crystal; case; functional; remark; net per-cycle Rh growth at 100 °C [atoms/nm²]
thermal rhodium ALD on Rh(211) with CpRh(ethylene)2 pulsed first and O2 second; doses: 10 Pa for 2 s then 100 Pa for 10 s, with 5 s purges; a mean-field microkinetic model on rev-vdW-DF2 (worse than guessing on published processes); "this model missed its lab check; every site acts as a step edge in the model; the precursor already loosens a ligand as it lands; the model has no sink for the precursor's carbon, so any that stays limits growth; saturation is unsure, as dense layers rebuild the surface; no growth of Rh, with solid RhO2 favoured; that may be false, as this functional puts deposition too far uphill; not yet steady"; 0.0099